Simulation summary

Compound & Symmetry & System & Functional & Remark & Result \\
\hline
F-43m AlSb with [S_Sb] = 1.1×10²¹ cm⁻³ (6.25% of Sb sites) & - & non-SOC calculation, ordered array of charge-neutral dopants, undoped r2SCAN+rVV10 cell parameters & TASK on r²SCAN geometries & the same calculation in HSE06 missed its lab check; dopant states pin the Fermi level, so the carrier count is an estimate & electron optical mass (pristine host, rigid-band model, same carrier concentration) 0.423 m0; unscreened plasmon energy of the undoped host at matched electron density in the rigid-band approximation (RBA) 1.76 eV \\
monoclinic HfO2 & P21/c & Lu on Hf's site next to a vacancy of O, on the O site with 3 Hf neighbours at a mean 2.08 Å, net spin 0 μB at charge +1 and 1 μB at charge 0, in a metastable form at charge 0 & DD-r²SCAN & such values missed their lab check & E$_{em}$ for electron capture at q = +1 (vertical, if radiative) 0.83 eV; vertical optical transition energy for electron ionization at q = 0 3.55 eV \\
cubic ordered Ga$_{0.875}$Al$_{0.125}$As & F$\bar{4}$3m, No. 216 & Hf replacing Ga, ordered alloy, 24g, As×4 at 2.46 Å on average & r²SCAN with HSE06 band edges & this method missed its lab check & highest stable charge state 1 e; lowest thermodynamically stable charge state 0.00 e \\
OH/H$_{2}$O-terminated GaN(0001) (3:1, one adsorbate on each top Ga atom) & - & surface O atom (bonded to H and Ga; accepting an H bond from N, donating an H bond to O; level with the adsorbate-free surface's top heavy atom) beside reacted aniline (turned into C6H8N (with H from the slab, with no bond to the surface)), surface concentration Γ = 0.95 nm⁻² & r²SCAN ΔSCF on r²SCAN+rVV10 geometries & its lab check passed, but had no case like this; the slab has an unscreened polarization field; the surface is metastable, as it has a lower form; the slab's own field lowers the top's lines by roughly 0.2 eV against the substrate's; other products may be lower & binding energy E$_{b}$ of the oxygen 1s level with respect to the vacuum level of the surface without adsorbates (calibrated to one measured line) 536.02 eV \\
Hf(NH$_{3}$)Br*-to-Hf(HBr)(NH$_{2}$)* step over the Hf/N-terminated HfN(100) facet & - & - & harmonic transition-state theory on r²SCAN+rVV10//rev-vdW-DF2 & the same calculation in rev-vdW-DF2 missed its lab check on barriers; the path's real top is probably higher; only an estimate, as no saddle converged; a reactant or product has no intact minimum & log10(k$_{f}$/s⁻¹) at 200 °C -5.1; log10(k$_{f}$/s⁻¹) at 300 °C -2.0; log10(k$_{f}$/s⁻¹) at 400 °C 0.2 \\
thermal ALD of TiSi2 on Si/Ti-terminated C54-TiSi2(131) (axes a < b < c) from Ti(N(CH3)2)4, then Si2Cl6, then H2 & - & doses: 10 Pa for 2 s then 100 Pa for 10 s then 100 Pa for 10 s, with 5 s purges & a mean-field microkinetic model on r²SCAN+rVV10//rev-vdW-DF2 (worse than guessing on published processes) & this model missed its lab check; the model has no sink for the precursor's carbon, so any that stays limits growth; saturation is unsure, as dense layers rebuild the surface; no growth of TiSi2, with solid SiC favoured; that may be false, as this functional puts deposition too far uphill & net growth per cycle of silicon at a deposition temperature of 100 °C 0.00 atoms/nm²; net growth per cycle of titanium at a deposition temperature of 100 °C 0.00 atoms/nm² \\
amorphous HfO$_{2}$ sandwiched between TiN(001) electrodes & - & O atom (bonded to 2 Hf at 1.90 to 1.97 Å with an angle of 132°; 2.3 Å from the defect's centre; 2.3 Å into the amorphous HfO2 from the electrode's outer plane) at a Ti vacancy (in the electrode's outer plane) in a stack & r²SCAN ΔSCF & atoms' shifts narrowly missed their lab check; one small model of the interface; the stack has a lower, rebuilt form; the shift's zero is unsure by a few tenths of an eV & O 1s core-level shift relative to the mean binding energy 3 to 5.5 Å from the metal in defect-free amorphous HfO$_{2}$ -1.32 eV \\
F/SiO$_{2}$(0001) (α-quartz, F coverage 9.7 nm⁻²) & - & etch step (*O)2SiF2 + HF(g) + H2O(g) → (*O)SiF3 + *OH + H2O(g) (HF breaking the Si-O back bond, with H2O as the proton's relay), in-plane cell area of 1.44 nm² & r²SCAN+rVV10 & the saddle may be that of another motion & ZPE correction to E$_{a}$ (adsorbed state → TS) 0.00 eV; ΔZPE (separated reactants → TS) 0.17 eV \\
the reaction SiH2Cl2* → SiH2Cl* + Cl* on Ni/Si-terminated NiSi(111) precovered with 1.9 Me-amd per nm² & - & 1.54 nm² cell, Me-amd: N,N'-dimethylacetamidinate & r²SCAN+rVV10//rev-vdW-DF2 & the same calculation in rev-vdW-DF2 missed its lab check on clean surfaces' barriers; the layer rearranges into a higher form than its reference, and a lower one may exist; the search may have missed a lower arrangement of the layer; getting through the layer probably has a higher barrier; an earlier saddle may be higher; the top lies below the separated reactants or products & reverse activation barrier from the separately adsorbed products 0.83 eV \\
TiN(100) + 5.6 S/nm² (adsorbed on the bare surface) & - & reaction S(g) → S(surface), cell area 0.71 nm² & RPBE//r²SCAN+rVV10 & not checked against measurements; a rebuilt layer, which a real surface needn't reach & average reaction energy from zero to this coverage -3.30 eV \\
(110) face of bare tantalum & - & ordered monolayer of the phosphonic acid C2H7O3P (R-PO(OH)2 → RPO3H* + ½ H2, R = ethyl), surface density 3.72 molecules per nm², 2 in each cell & rev-vdW-DF2 & - & mean molecule–substrate bond count 3.5 per molecule; avg. bond length, adsorbate O to substrate Ta 2.31 Å \\
elementary step Al(CH$_{3}$)$_{2}$Cl* → Al(CH$_{3}$)Cl* + CH$_{3}$* on Al$_{3}$Sc(111) (Al/Sc termination) precovered with 4.3 N(CH$_{3}$)$_{2}$ per nm² & - & A = 1.16 nm² & harmonic transition-state theory on optB88-vdW//rev-vdW-DF2 & the same calculation in rev-vdW-DF2 missed its lab check on clean surfaces' barriers; the surface itself rearranges; the layer rearranges into a higher form than its reference, and a lower one may exist; an adsorbed state may be short-lived; the saddle has no imaginary mode on a rigid slab; may be too fast, as any rise to the separated fragments isn't counted & log10(k$_{f}$/s⁻¹) at 200 °C -12.7; log10(k$_{f}$/s⁻¹) at 300 °C -8.5; log10(k$_{f}$/s⁻¹) at 400 °C -5.5 \\
(111) CdF$_{2}$ & - & reaction Cd* + 2 F* + 2 SiBr4(g) → Cd vacancy + CdBr2(g) + 2 SiFBr3(g) at a top Cd atom (originally bonded to 7 F), cell area 1.50 nm² & r²SCAN+rVV10 & this method missed its lab check on which materials etch & overall reaction energy, normalised to the number of atoms removed 1.53 eV \\
SiH$_{3}$N(CH$_{3}$)$_{2}$ + CF$_{3}$ → SiH$_{3}$N(CH$_{2}$)(CH$_{3}$) + CHF$_{3}$ (abstraction, gas phase) & - & - & ωB97X-D3(BJ) & - & molar reaction entropy Δ$_{r}$S at T = 298 K and p = 1 bar 6.9 J/(mol K); change in zero-point energy on reaction -1.9 kJ/mol \\
cubic ScN & Fm$\bar{3}$m, No. 225 & under uniaxial tension along [111], all other stress components relaxed & r2SCAN & past the first instability in r2SCAN & σ$_{true}$ (tension, ε = 25%) 81.6 GPa; σ$_{true}$ (tension, ε = 27.5%) 85.4 GPa; σ$_{true}$ (tension, ε = 30%) 88.4 GPa; σ$_{true}$ (tension, ε = 32.5%) 90.7 GPa; σ$_{true}$ (tension, ε = 35%) 91.5 GPa; σ$_{true}$ (tension, ε = 37.5%) 92.7 GPa \\
SiO$_{2}$ on strained Si$_{0.75}$Ge$_{0.25}$(001), lattice-matched in-plane to Si & - & Si dangling bond (backed by two Si and one Ge, a model of the Pb1 centre) near the interface, 1.0 Å into the Si0.75Ge0.25 from interface 1, total charge 0, reaction: Si-H + HCl → Si-Cl + H2 & r²SCAN+rVV10 & one path at one site in one model; not checked against measurements & initial-state energy relative to the isolated neutral passivated site and gas-phase HCl 0.34 eV; relative energy of the transition structure (zero: neutral passivated defect alone + gaseous HCl) 1.45 eV; final-state energy E$_{FS}$ measured from the neutral passivated site and gas-phase HCl at infinite separation 0.53 eV; ΔE$_{rxn}$ (separated reactants → separated products) -0.13 eV \\
amorphous oxide with a metal composition of In:Ga:Zn = 3:2:1 & - & O atom (bonded to 2 In and 1 Ga; 3.58 Å from the defect) at an O vacancy (charge 0; the missing O was bonded to 1 In and 2 Ga; nearest metals Ga at 1.5 Å, Ga at 1.7 Å, In at 2.7 Å, Ga at 3.3 Å and Zn at 3.6 Å) & LAK on r²SCAN geometries & such values missed their lab check; a learned potential made the glass & ¹⁷O QCC (C_Q) 3.96 MHz \\
reaction Ni(CH2CHCH2)(Cp)* → Ni(CH2CHCH)(Cp)* + H* on Si-terminated NiSi2(111) precovered with 5.2 CH3 per nm² & - & A = 1.15 nm² & rev-vdW-DF2 & - & d$_{TS}$(C-H), breaking bond 1.52 Å; ν$_{imag}$ of the transition state (magnitude, slab frozen) 691 cm-1; net Bader charge on the adsorbate in the activated complex -0.92 e; zero-point vibrational energy correction to the forward reaction barrier -0.21 eV \\
CH$_{3}$F on Al-terminated NiAl(100) & - & - & r²SCAN+rVV10//rev-vdW-DF2 & the same calculation in rev-vdW-DF2 missed its lab check on binding energies & Gibbs free energy change on adsorption (harmonic) at 200 °C and 10 Pa 0.54 eV; Gibbs free energy change on adsorption (harmonic) at 300 °C and 10 Pa 0.75 eV; Gibbs free energy change on adsorption (harmonic) at 400 °C and 10 Pa 0.95 eV \\
NH-precovered Rh(111) (6.0 NH per nm²) with adsorbed RhF$_{6}$ & - & A = 1.01 nm² & rev-vdW-DF2 & the layer rearranges into a higher form than its reference, and a lower one may exist & net adsorbate charge (Bader partitioning of the electron density) -1.59 e; ΔWF on adsorption 3.02 eV; maximum harmonic vibrational wavenumber of the adsorbate 600 cm-1 \\
amorphous Ga-Zn oxide (Ga:Zn = 1:2) & - & O atom (bonded to 4 Zn; 2.83 Å from the defect) at an O vacancy holding one H (charge -1; as H on metal; the missing O was bonded to 1 Ga and 3 Zn; nearest metals Zn at 1.3 Å, Ga at 1.7 Å, Zn at 2.0 Å, Zn at 2.1 Å and Zn at 3.2 Å) & r2SCAN & not checked against measurements; a learned potential made the glass; it may ionize in a larger cell; metals trap two of the electrons, and in HSE06 such forms are almost never as stable as charge +1; without the cell's charged background, about 0.2 eV higher per unit of positive charge; with the core hole its sign may differ & initial-state O 1s core-level binding energy shift relative to the O average in the defect-free film -0.31 eV; initial-state O 1s core-level binding energy shift relative to the same atom in the defect-free structure -0.24 eV \\
Mo3Si & Pm-3n & Cr3Si-type structure, in tension along [100], other stresses relaxed & RPBE & past the first instability in r2SCAN & σ$_{true}$ (tension, ε = 35%) 35.9 GPa; σ$_{true}$ (tension, ε = 37.5%) 35.3 GPa \\
a-In-Ga-O (cation ratio In:Ga = 1:5) & - & Ga atom (with a share of the trapped electrons; neighbours O at 1.91, 1.91 and 1.94 Å; nearest metal Ga at 2.49 Å; 2.48 Å from the defect) at an O vacancy holding one H (charge -1; as H on metal; the missing O was bonded to 3 Ga; nearest metals Ga at 1.6 Å, Ga at 1.8 Å, Ga at 2.5 Å, Ga at 3.4 Å and Ga at 3.6 Å) & r2SCAN & a learned potential made the glass; metals trap two of the electrons, and in HSE06 such forms are almost never as stable as charge +1 & s-electron gain inside the atomic sphere vs. the same atom with no defect 0.10 \\
C at the Σ13 (431)[-111] symmetric tilt grain boundary in bcc W & - & one solute atom per 1.02 nm² & r2SCAN & not checked against measurements & ΔE$_{seg}$,FS of an interstitial solute from bulk W, no solute repositioning after cleavage (negative if bound) -2.09 eV \\
GaAs & F-43m & Zn on Ga's site at the As core of the perfect 60° dislocation, Burgers vector 1/2⟨110⟩, line along ⟨110⟩, glide plane (111), core structure: glide set, with a 5/7 ring and a single period, one defect per 16.0 Å of line & HSE06 on r²SCAN geometries & the same calculation in r2SCAN missed its lab check in Si; includes the potential of a charged line, which depends on the cell & defect–dislocation binding energy for q = -1, positive for attraction 0.30 eV \\
tetragonal MoSi$_{2}$ & I4/mmm, No. 139 & Rh replacing Si, chemical-potential range limited by precipitation of the pure elements or by vacancies forming spontaneously, without other compounds as competing phases & RPBE on r²SCAN geometries & not checked against measurements; may not be converged with the cell's size & defect formation energy of dissolved Rh, Mo-rich chemical potentials, bulk Rh reference 1.70 eV; defect formation energy of dissolved Rh, Si-rich chemical potentials, bulk Rh reference 2.39 eV \\
AlHCl$_{2}$ at Al-terminated ZrAl$_{3}$(110) (D0₂₃ phase) & - & - & rev-vdW-DF2 & this method missed its lab check on binding energies & Gibbs free energy change on adsorption (harmonic) at 200 °C and 10 Pa -0.86 eV; Gibbs free energy change on adsorption (harmonic) at 300 °C and 10 Pa -0.60 eV; Gibbs free energy change on adsorption (harmonic) at 400 °C and 10 Pa -0.35 eV \\
Ge(111), with one H on each top Ge atom & - & etch step (*Ge)SiH3 + HF(g) → *GeH + SiH3F(g) (HF breaking the last Si-Ge back bond), 1.25 nm² cell & transition-state theory on HSE06-D3(BJ)//r²SCAN+rVV10 with a CCSD(T) cluster correction & r2SCAN+rVV10 missed its lab check on barriers & common logarithm of the rate in s⁻¹ per empty site for crossing the barrier from the gas at 1 Torr and 25 °C -24.2; common logarithm of the rate in s⁻¹ per empty site for crossing the barrier from the gas at 1 Torr and 250 °C -12.8; common logarithm of the rate in s⁻¹ per empty site for crossing the barrier from the gas at 1 Torr and 600 °C -6.6; log₁₀ of the surface reaction rate constant k (s⁻¹) from the adsorbed state at 25 °C -16.1 \\
cubic AlSc & Pm$\bar{3}$m, No. 221 & solute Ni atoms, chemical-potential range limited by precipitation of the pure elements or by vacancies forming spontaneously, without other compounds as competing phases & r2SCAN & this method missed its lab check; this route is in doubt & equilibrium E$_{a}$ for Al-vacancy-assisted diffusion from the ground-state site, Sc-rich 2.75 eV; Al-rich equilibrium activation enthalpy of diffusion via V_Al, with its most stable site as the zero of energy 4.52 eV \\
substitutional Mn_Sc at the coincidence boundary between Al$_{3}$Sc (111) and Si-terminated 3C-SiC (111) & - & solute coverage 1 atom per 1.16 nm², 4:13 coincidence cell, 13.9° rotation, SiC strained 4.1% and 4.1% & RPBE & the same calculation in r2SCAN missed its lab check; an idealized interface, with no sites tried inside the SiC; the conductor would break within itself first & Δ(2γ_int) per solute atom in the Rice-Wang model, solute on the Al$_{3}$Sc fracture surface (negative = embrittling) 0.82 eV \\
reaction Ru(Me-amd)2(CO)2* → Ru(CH3NC(CH3)NCH2)(Me-amd)(CO)2* + H* on Al-terminated RuAl(100) precovered with 1.9 CH3CH(CH2)CH3 per nm² & - & 1.61 nm² cell, Me-amd: N,N'-dimethylacetamidinate & harmonic transition-state theory on RPBE//rev-vdW-DF2 & may be too fast, as any rise to the separated fragments isn't counted; the reactant is unbound in this method, so this means little & log10(k$_{f}$/s⁻¹) at 200 °C 0.6; log10(k$_{f}$/s⁻¹) at 300 °C 2.7; log10(k$_{f}$/s⁻¹) at 400 °C 4.2 \\
germanium vacancy close to the interface between SiO$_{2}$ and Si$_{0.5}$Ge$_{0.5}$(001) strained to the Si lattice constant & - & distance into Si$_{0.5}$Ge$_{0.5}$ from interface 2: 6.2 Å, first coordination shell of 2 Ge and 2 Si & r2SCAN & one site in one model; one charge is only metastable; a nearby site is lower; a lower state of another sort isn't counted; not converged with the cell's size; the same calculation in HSE06 missed its lab check & thermodynamic charge-state transition energy (-2/-3) from the valence band top of Si$_{0.5}$Ge$_{0.5}$ 0.98 eV \\